[scalar-relativistic LDA] neutral Cu atom interacting with a neutral Sr atom in vacuum, head-on impact, CM-frame energies, lowest electronic state obtained (remark: not checked against measurements): classical turning point at 1000 eV = 0.598 Å, classical turning point at 3000 eV = 0.4163 Å
[HSE06 hybrid DFT] baddeleyite (ZrO₂), F-on-O substitution (F(O)), charge 0, spin 1/2, on the O site with 3 Zr at a mean 2.09 Å, about C1 symmetry, nucleus: Zr with 6 O at 2.09 to 2.29 Å and 1 F at 2.22 Å, with the most spin (remark: hardly checked against measurements for such a metal; much of the isotropic part may be the PAW potential's error; the isotropic part is numerically unsure by about 3 MHz; the orbital term is left out, and may be large; the isotropic part lacks core polarization): a_iso(⁹¹Zr) = 57.5 MHz
[r2SCAN-D4//PBE0-D3(BJ)] gas-phase reaction Sc(N(CH3)2)3 → Sc(CH3NCH2)(N(CH3)2) + HN(CH3)2 (remark: not checked against measurements): enthalpy of reaction at 298 K = 242.9 kJ mol⁻¹
[rev-vdW-DF2] adsorbed AlI₃ on Al-terminated Al₃Ta(110): nearest surface Ta distance from adsorbate Al = 2.68 Å, nearest-neighbor distance from adsorbate Al to surface Al = 2.93 Å, nearest surface Al distance from adsorbate I = 2.92 Å, length of the longest Al-I bond within the adsorbed species = 2.74 Å
[scalar-relativistic r2SCAN] neutral O atom interacting with a neutral As atom in vacuum, lowest electronic state found, interaction energy divided by the bare nuclear Coulomb repulsion (remark: not checked against measurements): Coulomb screening factor for atoms 0.15 Å apart = 0.351, Coulomb screening factor for atoms 0.2 Å apart = 0.268, Coulomb screening factor for atoms 0.25 Å apart = 0.213, Coulomb screening factor for atoms 0.3 Å apart = 0.172, Coulomb screening factor for atoms 0.35 Å apart = 0.136, Coulomb screening factor for atoms 0.4 Å apart = 0.108
[optB88-vdW//rev-vdW-DF2] CH₂CNC adsorbed on CoSi(100) exposing both Co and Si atoms (remark: the same calculation in rev-vdW-DF2 missed its lab check): formation energy taking CH₄(g), NH₃(g) and H₂(g) as reference states = 4.19 eV
[r2SCAN+rVV10] AsH₃ adsorbate on a bare β-Ga₂O₃(010) slab, associative (non-dissociative) adsorption at 0.73 nm⁻² (remark: the surface is metastable, as it has a lower form; at best metastable, as a reacted form is lower in r2SCAN+rVV10): net atoms-in-molecules (Bader) charge on the adsorbate = 0.23 e, adsorption-induced vacuum level shift = -0.72 eV
[one-shot HSE06 on r2SCAN+rVV10 orbitals and geometries] Pca2_1 ZrO₂ (100) slab in vacuum (6 cation layers), polar c axis, 1×2 surface cell (51 Å²), unpassivated, 2 Y_Zr + 1 V_O per cell, Y in the surface cation layer (remark: not checked against measurements; the doped film is only metastable; the k-mesh can miss a band edge): IE (dopant-side face) = 7.42 eV, energy from the valence band maximum to the vacuum level at the far face = 8.34 eV, electron affinity of the surface near the dopants = 2.20 eV, electron affinity of the far surface = 3.12 eV, calculated bandgap (counting any surface states) = 5.2 eV
[r2SCAN+rVV10 with PBEsol's Born charges and ε∞] Ga-doped rutile TiO₂ with 2 Ga replacing Ti and 1 O vacancy per 8 formula units, lowest-energy configuration found, (110) film epitaxially strained to IrO₂, space group P1, ideal rutile axes with a ≤ b, single domain at 0 K and constant strain (remark: this method missed its lab check; for one orientation of the dopants; the cell is polar, so this may be a frozen ferroelectric's response; undoped rutile TiO2 comes out much too soft): smallest principal component of the static permittivity tensor = 45.5, second-largest principal static dielectric constant = 77.3, largest principal zero-frequency dielectric constant = 117
[binary-encounter-Bethe (BEB) theory on Hartree-Fock orbitals with an ωB97M-V threshold] gaseous IF7, name: iodine heptafluoride (remark: not checked against measurements): electron-impact TICS at 15 eV = 0.0202 Å², electron-impact TICS at 20 eV = 0.325 Å², electron-impact TICS at 30 eV = 2.87 Å², electron-impact TICS at 50 eV = 6.40 Å², electron-impact TICS at 70 eV = 8.15 Å², electron-impact TICS at 100 eV = 9.16 Å²
[r2SCAN meta-GGA] low-density amorphous InGaZnO₄ (5.53 g/cm³), O atom (bonded to 1 Ga and 2 Zn; to 1 Ga and 3 Zn without the defect; 2.96 Å from the defect) at interstitial H (charge -1; as a hydroxyl; nearest metals Ga at 2.3 Å, Zn at 2.4 Å, Zn at 2.7 Å, Ga at 2.8 Å and In at 2.9 Å) (remark: not checked against measurements; a learned potential made the glass; metals trap two of the electrons, and in HSE06 such forms are almost never as stable as charge +1; without the cell's charged background, about 0.2 eV higher per unit of positive charge; with the core hole its sign may differ): initial-state contribution to the O 1s binding energy shift from the average over O atoms in the defect-free film = -0.17 eV, defect-induced initial-state shift in the O 1s binding energy of the same atom = -0.13 eV
[CCSD(T)//ωB97X-D3(BJ)] the gas-phase dissociative electron attachment e⁻ + MoClBr3 → MoBr3⁻ + Cl (remark: not checked against measurements; a large triples correction): 0 K thermochemical limit for the reaction = 0.67 eV
[r2SCAN+rVV10] Si(100)-(2×1), with one H on each dimer atom, MoCl5 adsorbed, 1.18 nm² cell (remark: not checked against measurements): molecular E_ads, negative for exothermic adsorption = -0.74 eV
[scalar-relativistic LDA] an isolated pair of neutral Ni and Se atoms, lowest electronic state found, relative to the separate atoms (remark: not checked against measurements): interatomic potential at 1.2 Å = 31.98 eV, interatomic potential at 1.3 Å = 17.57 eV, interatomic potential at 1.4 Å = 8.530 eV, interatomic potential at 1.5 Å = 2.842 eV, interatomic potential at 1.6 Å = -0.697 eV, interatomic potential at 1.8 Å = -4.046 eV
[r2SCAN+rVV10] clean bixbyite In₂O₃(111), reaction In(acac)3* + 3 H* (on O) → In vacancy holding 3 H + In(acac)3(g) at a top In atom (originally bonded to 5 O), surface unit cell of 1.78 nm² (remark: not checked against measurements; a state may be metastable; crowded by its periodic images): E_des of the etch product = 3.45 eV
[RPBE//PBE0-D3(BJ)] gas-phase reaction Al(CH3CH(CH2)CH3)Cl2 → Al(CH3CH(CH2)CH3)Cl + Cl (remark: not checked against measurements): enthalpy of reaction at 298 K = 452.6 kJ mol⁻¹
[r2SCAN-D4//ωB97X-D3(BJ)] gas-phase negative ion formation via e⁻ + ZrHF → ZrH + F⁻ (remark: not checked against measurements; a ground state's spin is unsure): 0 K thermochemical limit for the reaction = 3.40 eV
[r2SCAN+rVV10//rev-vdW-DF2] NH₂N(a) → NH₂(a) + N(a) on the Rh(211) facet (remark: not checked against measurements; the slab's lower magnetic state isn't used): reaction energy with each species adsorbed separately = -1.87 eV
[r2SCAN meta-GGA] amorphous mixed oxide of indium, gallium and zinc in the atomic proportions 1:2:1, Ga atom (bonded to 4 O; 2.78 Å from the defect) at interstitial H (charge +1; as a hydroxyl; nearest metals Ga at 2.4 Å, Zn at 2.7 Å, In at 2.7 Å, Ga at 2.8 Å and In at 3.0 Å) (remark: not checked against measurements; a learned potential made the glass; without the cell's charged background, about 0.2 eV higher per unit of positive charge; with the core hole its sign may differ): initial-state contribution to the Ga 1s binding energy shift from the average over Ga atoms in the defect-free film = 0.09 eV, defect-induced initial-state shift in the Ga 1s binding energy of the same atom = 0.18 eV
[DFT (PBEsol)] 5-atom manganese nucleus on clean TiN(111) (Ti-terminated), lowest-energy structure lying parallel to the surface (remark: the slab's magnetism may be an artefact): shortest Mn-Mn distance in the cluster = 2.28 Å, nearest-neighbour distance to surface Ti = 2.40 Å, total Bader charge of the cluster = -1.99 e, total Hirshfeld spin moment of the cluster = 13.1 Bohr magnetons, cluster–substrate binding energy excluding the relaxation of the detached cluster (positive = bound) = 12.62 eV
[rev-vdW-DF2] SiCl3OC(CH3)(CHC(CH3)(O)) adsorbed on Ru/Si-terminated CsCl-type RuSi(110) (remark: a lower, chelated state may have been missed): change in zero-point energy upon adsorption = -0.01 eV, net QTAIM charge on the adsorbate = -1.02 e, ΔΦ_ads at an area of 1.7 nm² per adsorbate = -0.31 eV, highest unscaled harmonic adsorbate frequency ω_max = 3055 cm^-1
[r2SCAN meta-GGA] hexagonal WC (P-6m2, no. 187), freestanding 1.77-nm-thick (10-10)-oriented thin film, asymmetric slab of 14 atomic layers, C-terminated top surface (remark: this method missed its lab check on elements' work functions; magnetic here, unlike the bulk, perhaps spuriously): work function Φ averaged over both faces = 5.41 eV
[HSE06-D3//r2SCAN+rVV10] SiH₃Cl adsorbed on hydroxylated α-quartz SiO₂(0001) with 9.7 geminal OH groups per nm², associative (non-dissociative) adsorption at 0.70 nm⁻² (remark: the same calculation in r2SCAN+rVV10 missed its lab check): binding energy to the surface (negative if bound) = -0.31 eV
[rev-vdW-DF2] atomic H adsorbed on Al-terminated θ-CuAl2(001) precovered with 9.6 Cl per nm², 1.46 nm² cell (remark: this method missed its lab check on clean surfaces; the surface itself rearranges; the layer has a lower arrangement that the search missed; may include a further rebuilding of the surface): E_form (ref. H₂(g)) = -0.26 eV, shift in adsorption energy vs. the clean surface (positive if weaker) = -0.16 eV
[r2SCAN+rVV10] cerium-doped HfO₂, monoclinic P21/c polymorph, 6.25% cation-site doping, -1% biaxial strain relative to the polar phase's (111) plane, lowest-energy orientation for this phase, one Hf₃₀Ce₂O₆₄ SQS cell (remark: the monoclinic phase is strongly distorted): effective coordination number of cerium = 6.4, mean bond length at Ce sites = 2.249 Å, effective coordination number of hafnium = 6.3, mean bond length at Hf sites = 2.113 Å, effective coordination number of oxygen = 3.2, mean bond length at O sites = 2.123 Å
[r2SCAN meta-GGA] amorphous In-Ga-Zn oxide (In:Ga:Zn = 4:1:1), In atom (bonded to 5 O; 2.89 Å from the defect) at interstitial H (charge -1; as a hydroxyl; nearest metals In at 2.4 Å, In at 2.5 Å, In at 2.8 Å, In at 2.9 Å and In at 2.9 Å) (remark: not checked against measurements; a learned potential made the glass; it may ionize in a larger cell; metals trap two of the electrons, and in HSE06 such forms are almost never as stable as charge +1; includes a lasting rearrangement of the glass; without the cell's charged background, about 0.2 eV higher per unit of positive charge; with the core hole its sign may differ): initial-state contribution to the In 1s binding energy shift from the average over In atoms in the defect-free film = 0.20 eV, defect-induced initial-state shift in the In 1s binding energy of the same atom = 0.02 eV
[ωB97X-D3(BJ)] intermediate of the gas-phase abstraction NiCl2 + SiH3 → NiCl + SiH3Cl, doublet, with both the old and the new bonds: Ni–Cl separation for the bond that undergoes scission in the reaction = 2.22 Å, Mayer bond order for the nickel–chlorine bond that undergoes cleavage in the reaction = 0.49, silicon–chlorine distance for the bond that the reaction forms = 2.14 Å, Mayer bond order (MBO) of the Si–Cl bond created during the reaction = 0.87
[B3LYP-D4/C-PCM with 12 explicit outer waters] aqueous [Mg(C2H6O7P2)(H2O)4], octahedral, singlet, ligand bound by 2 phosphoryl O, protonated at alcohol O and phosphoryl O ×2; ligand, in any protonation state: 1-hydroxyethane-1,1-diphosphonate: dav(Mg–O_phosphoryl) = 2.070 Å, mean bond length ⟨Mg–Ow⟩ = 2.111 Å, number of solute–H···OH₂ hydrogen bonds to the outer waters = 7, number of solute–outer water hydrogen bonds with the solute as acceptor = 9
[B2GP-PLYP-D3(BJ)//ωB97X-D3(BJ)] the gas-phase dissociative electron attachment e⁻ + PF2 → PF + F⁻ (remark: not checked against measurements): 0 K thermochemical limit for the reaction = 1.70 eV
[r2SCAN ΔSCF] sapphire (alumina), bismuth on the aluminum site, charge +2, atom: O with 3 Al at 1.87 to 2.05 Å and 1 Bi at 2.01 Å, 2.0 Å from the defect (remark: such values missed their lab check): O 1s core-electron binding energy shift (ΔCEBE) relative to the pristine lattice = 1.45 eV, initial-state contribution to the O 1s core-level shift relative to the perfect crystal = 2.28 eV, ΔEB(O 1s) due to final-state effects (vs. the pristine host) = -0.83 eV
[optB88-vdW//PBE0-D3(BJ)] gas-phase reaction CH3F → CHF + H2 (remark: not checked against measurements): enthalpy of reaction at 298 K = 374.1 kJ mol⁻¹
[r2SCAN meta-GGA] 4H-SiC (P63mc), P on C's site next to a vacancy of C, 4H polytype, charge -1, on the C site with 4 Si at 1.88 to 1.90 Å (remark: such values missed their lab check; the frozen core may make Si's shifts 10 to 20% too large): Si 2p initial-state CLS (binding-energy scale, perfect-crystal reference) of one atom at a distance of 2.1 Å from the defect centre = -0.41 eV, silicon 2p initial-state core-level shift (CLS) in binding energy with respect to the pristine crystal, for the one atom with the lower value among 2 inequivalent types 2.2 Å from the center of the defect = -0.43 eV, initial-state Si 2p core-level binding energy shift relative to the pristine crystal for an atom 2.2 Å from the defect center (higher value of 2 inequivalent site types at that distance) = -0.21 eV, Si 2p initial-state CLS (binding-energy scale, perfect-crystal reference) of one atom at a distance of 2.3 Å from the defect centre = -0.82 eV, initial-state Si 2p BE shift vs. the perfect crystal (avg. of 2 atoms, 3.4 Å from defect center) = -0.93 eV, silicon 2p initial-state core-level shift (CLS) in binding energy with respect to the pristine crystal, for the one atom with the lower value among 2 inequivalent types 4.6 Å from the center of the defect = -0.92 eV